First-principles data

When rhombohedral antimony telluride is calculated with r2SCAN+rVV10, the crystallographic density Dx is 6.33 g/cm^3 and the energy of cohesion is 2.75 eV/atom. In experiments on it, the density is 6.57 g/cm³ and the cohesive energy is 2.53 eV per atom (heats of formation).
We ran r2SCAN meta-GGA on Hf4Ta2Mo4Pb3 in P4/mmm and found that its bulk elastic modulus is 104 GPa.
When NbPdTe5 in Cmcm is calculated with r2SCAN+rVV10, the ⟨γ⟩_Wulff is 0.38 J/m2, the dominant facet family's share of the equilibrium crystal shape (ECS) area is 54 %, the flatness of the Wulff construction is 3.42, the equilibrium crystal shape (ECS) elongation is 1.04, the Wulff crystal sphericity is 0.73 and the energy of formation for a particle 5 nanometres in size is -0.307 eV/atom.
We ran r2SCAN+rVV10 on ZnSn(BO3)2 in R-3 and found that its modulus of rigidity is 80 GPa and its Young's modulus E is 209 GPa.
When Ba3Lu2H2O5 in P4/nmm is calculated with HSEsol, the formation energy is -2.6 eV/atom.
We ran HSE06 hybrid DFT on TaVO4 in P-421m and found that its computed band gap Eg is 2.8 eV.
We ran r2SCAN meta-GGA on Zn2Sc3In5Sn2O18 in P-1 and found that its modulus of rigidity is 58 GPa and its Young's modulus E is 153 GPa.
When a (110) slab of TaNbRe2 in Fm-3m is calculated with DFT (PBEsol), the specific surface energy is 3.3 J/m2.
We ran r2SCAN meta-GGA on a (211) slab of Co3RuAl4 in Im-3m (treated as non-magnetic) and found that its workfunction is 4.6 eV.
When GaVO4 (gallium vanadate) in P3_121 is calculated with HSE06 hybrid DFT, the computed smallest direct gap is 5.11 eV.
When LiCa3YMg3SeS7 in R3m is calculated with r2SCAN meta-GGA, the mean atomic volume is 21 Å³/atom.
When a (110) slab of A15 Nb3Pt is calculated with r2SCAN meta-GGA, the specific surface energy is 2.7 J/m2.
We ran r2SCAN meta-GGA on Ni12Cu2Al13Ge2 in P4/m and found that its mean atomic volume is 12 Å³/atom.
We ran r2SCAN+U+rVV10 on Ni(NO3)2·2H2O in P2_1/c and found that its modulus of rigidity is 21 GPa and its Young's modulus E is 53 GPa.
When Mg3Al2O6 in R-3m is calculated with r2SCAN meta-GGA, the computed smallest direct gap is 2.89 eV.
When ErY2CuO6 in P1 is calculated with r2SCAN meta-GGA, the modulus of rigidity is 70 GPa and the Young's modulus E is 182 GPa.
When chalcopyrite BeSiP2 is calculated with HSE06 hybrid DFT, the computed smallest direct gap is 1.85 eV, the crystallographic density Dx is 2.48 g/cm^3 and the E_hull (compound itself excluded from the hull) is -148 meV per atom.
We ran r2SCAN meta-GGA on Zr5In4 in P4/mmm (remark: the magnetic order is undecided) and found that its max. atomic moment is 0.60 μ_B, its volume magnetization μ0M is 0.07 T and its magnitude of the spin polarization at the Fermi level is 1 %.
When the (0001) surface of TlNi2GeO3(AsO4) in R-3 is calculated with r2SCAN+U+rVV10, the IP is 5.8 eV.
We ran r2SCAN meta-GGA on a (041) slab of Ba3Ca2Ge3 in Cmcm and found that its workfunction is 2.4 eV.
When double perovskite Ca2CoTaO6 is calculated with r2SCAN meta-GGA, the formation energy is -2.8 eV/atom.
When a S vacancy in PdPS (palladium phosphide sulfide) in Pbcn is calculated with the study of a defect in HSE06 (with r2SCAN+rVV10's lattice and size correction), the acceptor transition level of the defect above the valence band maximum (HSE06) is 1.53 eV and the distance of the deepest V_S transition level from the closest band edge in HSE06 is 0.33 eV.
When Be2Si3CN4 in Cmc2_1 is calculated with a calculation of effective masses (r2SCAN on HSE06's structure, without spin-orbit coupling) (remark: or more), the mh* along the heaviest direction is 50 m_e.
We ran r2SCAN meta-GGA on CaMg3O4 in R-3m and found that its modulus of rigidity is 108 GPa and its Young's modulus E is 261 GPa.
We ran r2SCAN meta-GGA on Al38VN39 in P31m and found that its E_hull (compound itself excluded from the hull) is 27 meV per atom and its energy of cohesion is 5.80 eV/atom.
We ran r2SCAN meta-GGA on a (331) slab of Ni2AlSi in Fm-3m (treated as non-magnetic) and found that its specific surface energy is 1.6 J/m2.
We ran r2SCAN meta-GGA on La2Th2TiN5 in Immm and found that its total magnetic moment per atom is 0.0 μB/atom.
When Cu2GeI4 in P-3m1 is calculated with r2SCAN meta-GGA, the formation energy is -0.2 eV/atom.
When a P-for-S substitution in LiAgSiS3 in P2_1/c is calculated with the study of a defect (r2SCAN+rVV10, along one configuration coordinate), the Huang-Rhys factor of the defect is 6.6.
We ran r2SCAN meta-GGA on LaScGe in Pnma and found that its mean atomic volume is 26 Å³/atom.
When a (100) slab of half-Heusler ScAuPb is calculated with r2SCAN meta-GGA, the specific surface energy is 1.1 J/m2.
When Rb2ZnSnO4 in C222_1 is calculated with r2SCAN meta-GGA, the total magnetic moment per atom is 0.0 μB/atom.